Simulation summary

According to vdW-DF2, MgBiSbF8 [Cm, monoclinic] has a harmonic mean of the directional hole effective masses of 2.382 m₀.
At the r2SCAN-L level, Cd3Al3SbAs2Se3 [Cm, monoclinic] shows a harmonic mean of the directional hole effective masses of 0.241 m₀ and a mixing energy relative to CdAlAsSe and CdAlSbSe in the R3m structure of -0.229 meV/atom.
At the DFT-r2SCAN level, Be2CdZn2Te5 [I-4m2, tetragonal] shows a harmonic mean of the directional hole effective masses of 0.298 m₀.
According to DFT-r2SCAN, CsRbAuCl [F-43m, cubic] has a harmonic mean of the directional hole effective masses of 1.801 m₀.